Calculated properties

r²SCAN+D3(BJ) gives MgTiF6 (Fm-3m) a lowest optical phonon frequency at Γ (imaginary shown as negative) of -43.37 cm-1, a mean electronic dielectric constant ε∞ of 2.141, a long-wavelength refractive index n∞ averaged over polarisation directions of 1.463 and an optical birefringence (extraordinary minus ordinary) of 0.000.
DFT (PBEsol) predicts that half-Heusler MgPtSb (biaxially strained by -1% in the (110) plane) has a lowest optical phonon frequency at Γ (imaginary shown as negative) of 136.9 cm-1.